[DFT (PBEsol)] tetragonal Bi2O2S (space group #139), (101) facet, film 10.9 angstroms in thickness: mean nearest-neighbour (NN) spacing = 2.326 angstrom, extent of the slab's atomic coordinates along the surface normal = 9.568 angstrom, minimum distance between any two atoms = 2.159 angstrom